Calculated properties

[GGA-PBEsol] strontium iridium copper germanide Sr2Ir3CuGe4 [C222, no. 21], Al_Ge defect (site 1 of 3), 1 out of 12: density of states within about 0.4 eV of the Fermi energy = 0.565 states/eV per atom
[DFT-LDA] zirconium platinum selenide ZrPt2Se6 [P-3m1, no. 164], Ta_Zr defect, 1 out of 4: density of states within about 0.4 eV of the Fermi energy = 0.236 states/eV per atom
[r2SCAN meta-GGA] lanthanum palladium copper germanide La2PdCuGe2 [P-6m2, no. 187], neutral v_Cu defect, 24-atom supercell: density of states within about 0.4 eV of the Fermi energy = 0.555 states/eV per atom
[HSE06 hybrid DFT] hafnium vanadium carbide Hf3VC4 [Pm-3m, no. 221], Y_Hf defect, 1 out of 12: density of states within about 0.4 eV of the Fermi energy = 0.226 states/eV per atom
[MS-B86bl] SiBi3S6 [Cmc21]: density of states within about 0.4 eV of the Fermi energy = 0.353 states/eV per atom
[GGA-PBEsol] Cr2AgS4 [I41/amd], neutral S-on-Cr antisite, 28-atom cell: density of states within about 0.4 eV of the Fermi energy = 0.362 states/eV per atom, spin polarization near EF = 77.42 %, net spin magnetization integrated over the cell = 18.06 μ_B, maximum site-projected spin moment = 2.646 μ_B
[GGA-PBEsol] intermetallic Ni7Cu5 [Pmm2, no. 25]: density of states within about 0.4 eV of the Fermi energy = 1.236 states/eV per atom, spin polarization near EF = -35.11 %, maximum site-projected spin moment = 0.434 μ_B
[r2SCAN+SOC] intermetallic TiNi4Cu [F-43m, no. 216]: density of states within about 0.4 eV of the Fermi energy = 0.692 states/eV per atom
[r2SCAN meta-GGA] Ca3Pd4Sn2 [C2/m] (remark: doubtful): density of states within about 0.4 eV of the Fermi energy = 0.429 states/eV per atom
[HSE06 hybrid DFT] NbSi4C5 [R3m, no. 160], neutral v_C defect (site 4 of 5), 40-atom supercell (remark: doubtful: the average over energy may be far from the value at the Fermi level itself, and can even change the other way): density of states within about 0.4 eV of the Fermi energy = 0.157 states/eV per atom
[r2SCAN+D3(BJ)] 2Ha-TaSe2, Zr_Ta defect, with 12.5% zirconium (remark: doubtful: the cells may differ in a second way, such as a distortion that only some of them made, so their differences needn't come from the stated change): density of states within about 0.4 eV of the Fermi energy = 0.516 states/eV per atom
[optB86b-vdW] ordered PtS0.2Se0.8Te [P3m1, no. 156]: density of states within about 0.4 eV of the Fermi energy = 0.387 states/eV per atom
[GGA-PBEsol] intermetallic PdAl3 [P2_1/m, no. 11], Cd_Al defect (3-fold site), with 3.33% cadmium: density of states within about 0.4 eV of the Fermi energy = 0.273 states/eV per atom
[r2SCAN+D3(BJ)] Pt2VSe4Te2 [C2/m, no. 12], Bi_Te defect, 1 out of 6: density of states within about 0.4 eV of the Fermi energy = 0.363 states/eV per atom, spin polarization near EF = 33.36 %, net spin magnetization integrated over the cell = 4.592 μ_B, maximum site-projected spin moment = 1.774 μ_B
[HSE06 hybrid DFT] hafnium niobium titanium carbide HfNbTi3C5 [I4mm, no. 107], neutral v_Ti defect (site 2 of 3), 50-atom supercell: density of states within about 0.4 eV of the Fermi energy = 0.177 states/eV per atom
[HISS] intermetallic AuInSn [F-43m, no. 216], neutral He_i defect, 24-atom supercell (remark: doubtful): density of states within about 0.4 eV of the Fermi energy = 0.237 states/eV per atom
[mBEEF] GaV2C MAX phase, Fe_V defect, with 25% iron: density of states within about 0.4 eV of the Fermi energy = 0.488 states/eV per atom, spin polarization near EF = -21.47 %, net spin magnetization integrated over the cell = 1.774 μ_B, maximum site-projected spin moment = 1.828 μ_B
[DFT-LDA] hafnium titanium nitride Hf2TiN2 [C2/m, no. 12]: density of states within about 0.4 eV of the Fermi energy = 0.454 states/eV per atom
[vdW-DF-C09] intermetallic HfAgZn [I4mm, no. 107], neutral v_Zn defect, 27-atom supercell: density of states within about 0.4 eV of the Fermi energy = 0.762 states/eV per atom
[GGA-PBEsol] intermetallic Pt4Pd5In4 [P-1, no. 2], Al_In defect, 1 out of 8: density of states within about 0.4 eV of the Fermi energy = 0.432 states/eV per atom
[vdW-DF-cx] intermetallic TaFeCo4 [F-43m, no. 216], Nb_Ta defect, 1 out of 4: density of states within about 0.4 eV of the Fermi energy = 1.338 states/eV per atom, spin polarization near EF = -54.40 %, net spin magnetization integrated over the cell = 25.8 μ_B, maximum site-projected spin moment = 2.675 μ_B
[HSE06 hybrid DFT] TiRh7 [Fm-3m]: density of states within about 0.4 eV of the Fermi energy = 0.726 states/eV per atom
[DFT-LDA] bcc Fe, Pd_Fe defect, 1 out of 32: density of states within about 0.4 eV of the Fermi energy = 1.078 states/eV per atom, spin polarization near EF = 19.08 %, net spin magnetization integrated over the cell = 70.6 μ_B, maximum site-projected spin moment = 2.332 μ_B
[mBEEF] intermetallic MgLa12In3 [P4/mmm, no. 123], neutral v_La defect (site 4 of 5), 32-atom supercell: density of states within about 0.4 eV of the Fermi energy = 1.284 states/eV per atom
[BLYP] intermetallic TiAu2 [I4/mmm, no. 139], Mn_Ti defect, 1 out of 9: density of states within about 0.4 eV of the Fermi energy = 0.670 states/eV per atom, spin polarization near EF = 21.73 %, net spin magnetization integrated over the cell = 6.977 μ_B, maximum site-projected spin moment = 4.028 μ_B
[optB88-vdW] silver gallium selenide AgGa2Se4 [P-42m, no. 111], In_Ag defect, 1 out of 4: density of states within about 0.4 eV of the Fermi energy = 0.363 states/eV per atom
[HSE06 hybrid DFT] Al2Ti6PN [C2/m, no. 12]: density of states within about 0.4 eV of the Fermi energy = 0.469 states/eV per atom, shear modulus (VRH average) = 89.35 GPa, Hill Young's modulus EH = 221.9 GPa, highest zone-center phonon frequency of the computed cell = 604.7 1/cm, VRH Poisson's ratio = 0.242, polycrystalline longitudinal sound velocity = 7.846 km s⁻¹
[GGA-PBEsol] intermetallic Rh12TiAl3 [Fmm2, no. 42]: density of states within about 0.4 eV of the Fermi energy = 0.986 states/eV per atom, energy relative to the composition-weighted average of Rh3Al and Rh3Ti in their Pmmn forms = 2.988 meV per atom
[r2SCAN meta-GGA] intermetallic TiCr2 [Fd-3m, no. 227], Rh_Ti defect, 1 out of 8: density of states within about 0.4 eV of the Fermi energy = 0.806 states/eV per atom
[HSE06 hybrid DFT] intermetallic SrMg3Cu8 [P3m1, no. 156], Zn_Cu defect (next to 6 Cu, 3 Mg and 3 Sr), 1 out of 24: density of states within about 0.4 eV of the Fermi energy = 0.321 states/eV per atom
[HSE06 hybrid DFT] Ta14WMo [P4/mmm], neutral Ta vacancy (site 2 of 5), 32-atom cell: density of states within about 0.4 eV of the Fermi energy = 0.945 states/eV per atom
[DFT-LDA] H-phase AlTi2C: density of states within about 0.4 eV of the Fermi energy = 0.400 states/eV per atom